Calculated properties

(0001)-oriented hexagonal La2O3 with a hydroxylated surface carrying 10.0 OH sites per nm², surface O atom (bonded to H and 2 La, and to Zr of the adsorbate; level with the adsorbate-free surface's top heavy atom; one of 2 alike) beside the adsorbed product of the step O-Zr(C5H5)(NMe2)2* + H2O → O-Zr(C5H5)(NMe2)(OH)* + HNMe2 (earlier: ZrCp(NMe2)3 binds at O-H and loses NMe2 as HNMe2), coverage 0.83 per nm² by PBEsol ΔSCF on r2SCAN+rVV10 geometries (remark: its lab check passed, but had no case like this; one of several forms of this termination; the surface is metastable, as it has a lower form; the product may have lower forms; a little less sure, as it converged slowly) → O 1s BE (vs. E_vac of the adsorbate-free surface, one-point calibration to experiment) 534.46 eV
α-cristobalite SiO2(101) surface with 4.9 single silanol groups per nm², surface O atom (bonded to H and Si, and to Sr of the adsorbate; 0.1 Å above the adsorbate-free surface's top heavy atom) beside intact adsorbed Sr(C5Me5)2, coverage 0.61 per nm² by r2SCAN ΔSCF on r2SCAN+rVV10 geometries (remark: its lab check passed, but had no case like this; at best metastable, as a reacted form is lower) → O 1s BE (vs. E_vac of the adsorbate-free surface, one-point calibration to experiment) 538.59 eV, O 1s chemical shift referenced to the substrate's own O 1s line 0.62 eV, initial-state contribution to the O 1s core-level shift relative to the substrate peak 0.32 eV, relaxation contribution to the O 1s chemical shift with respect to the substrate peak 0.30 eV
amorphous HfO2 with 6.7 OH per nm², surface O atom (bonded to H and Hf, and to Zr of the adsorbate; 1.5 Å below the adsorbate-free surface's top heavy atom) beside the adsorbed product of the step O-H* + ZrCl4 → O-ZrCl3* + HCl, coverage 0.84 per nm² by r2SCAN ΔSCF on r2SCAN+rVV10 geometries (remark: its lab check passed, but had no case like this; one small patch, and a learned potential made the glass; the product may have lower forms) → O 1s BE (vs. E_vac of the adsorbate-free surface, one-point calibration to experiment) 536.53 eV, O 1s chemical shift referenced to the substrate's own O 1s line 2.18 eV, initial-state contribution to the O 1s core-level shift relative to the substrate peak 1.22 eV, relaxation contribution to the O 1s chemical shift with respect to the substrate peak 0.96 eV
α-Al2O3 (0001) (hydroxylated, bridging OH: 15.3 nm⁻²), surface O atom (bonded to 2 Al, and to Ga of the adsorbate; accepting an H bond from O; 0.1 Å above the adsorbate-free surface's top heavy atom) beside the adsorbed product of the step O-H* + Ga2Cl6 → O-Ga2Cl5* + HCl, coverage 0.73 per nm² by PBEsol ΔSCF on r2SCAN+rVV10 geometries (remark: its lab check passed, but had no case like this; the product may have lower forms) → O 1s BE (vs. E_vac of the adsorbate-free surface, one-point calibration to experiment) 534.33 eV, O 1s chemical shift referenced to the substrate's own O 1s line -0.01 eV
H_fcc/Ru(0001) at θ_H = 1, O atom (bonded to S) of intact adsorbed SO2, coverage 0.99 per nm² by RPBE ΔSCF on r2SCAN+rVV10 geometries (remark: a bond of the surface opens) → BE(O 1s) relative to the Fermi edge with single-line experimental calibration 530.08 eV
bare, unpassivated (101) surface of the anatase polymorph of TiO2, O atom (bonded to C, and to Ti of the surface; one of 2 alike) of intact adsorbed Mo(CO)6, coverage 0.86 per nm² by PBEsol ΔSCF on r2SCAN+rVV10 geometries (remark: its lab check passed, but had no case like this) → O 1s BE (vs. E_vac of the adsorbate-free surface, one-point calibration to experiment) 539.39 eV, O 1s chemical shift referenced to the substrate's own O 1s line 3.72 eV
hydroxyl-covered β-Ga2O3(010) slab with 5.8 terminal and 5.8 bridging OH per nm² of surface, surface O atom (bonded to 2 H and Ga; donating an H bond to Br; 0.2 Å below the adsorbate-free surface's top heavy atom) beside reacted HBr (split into Br (on Ga) and H (on O)), coverage 0.73 per nm² by PBEsol ΔSCF on r2SCAN+rVV10 geometries (remark: its lab check passed, but had no case like this; other products may be lower) → O 1s BE (vs. E_vac of the adsorbate-free surface, one-point calibration to experiment) 539.14 eV, O 1s chemical shift referenced to the substrate's own O 1s line 3.37 eV
non-crystalline InGaZnO4 carrying 6.9 OH per nm² of surface, surface O atom (bonded to Ga and Zn, and to Sn of the adsorbate; 0.7 Å below the adsorbate-free surface's top heavy atom) beside the adsorbed product of the step O-Sn(NMe2)3* + H2O → O-Sn(NMe2)2(OH)* + HNMe2 (earlier: Sn(NMe2)4 binds at O-H and loses NMe2 as HNMe2), coverage 0.86 per nm² by r2SCAN ΔSCF on r2SCAN+rVV10 geometries (remark: its lab check passed, but had no case like this; one small patch, and a learned potential made the glass; the surface is metastable, as it has a lower form; the product may have lower forms) → O 1s BE (vs. E_vac of the adsorbate-free surface, one-point calibration to experiment) 534.95 eV, O 1s chemical shift referenced to the substrate's own O 1s line 0.40 eV, initial-state contribution to the O 1s core-level shift relative to the substrate peak 0.09 eV, relaxation contribution to the O 1s chemical shift with respect to the substrate peak 0.31 eV
(0001)-oriented wurtzite-phase ZnO, surface-hydroxylated to 5.6 bridging OH groups/nm², surface O atom (bonded to 3 Zn, and to Ga of the adsorbate; 0.1 Å above the adsorbate-free surface's top heavy atom) beside the adsorbed product of the step O-H* + O-GaMe2* → (O)2GaMe* + CH4 (earlier: GaMe3 binds at O-H and loses Me as CH4), coverage 0.92 per nm² by r2SCAN ΔSCF on r2SCAN+rVV10 geometries (remark: its lab check passed, but had no case like this; the slab has an unscreened polarization field; the slab's own field lowers the top's lines by roughly 0.2 eV against the substrate's; the product may have lower forms) → O 1s BE (vs. E_vac of the adsorbate-free surface, one-point calibration to experiment) 532.35 eV, O 1s chemical shift referenced to the substrate's own O 1s line -0.93 eV, initial-state contribution to the O 1s core-level shift relative to the substrate peak -0.97 eV
clean (-111) face of ZrO2 in the monoclinic phase, O atom (bonded to C and Si, and to Zr of the surface) of intact adsorbed SiMe3(OMe), coverage 0.75 per nm² by HSE06 ΔSCF on r2SCAN+rVV10 geometries (remark: its lab check passed, but had no case like this; at best metastable, as a reacted form is lower) → O 1s BE (vs. E_vac of the adsorbate-free surface, one-point calibration to experiment) 538.10 eV, O 1s chemical shift referenced to the substrate's own O 1s line 2.92 eV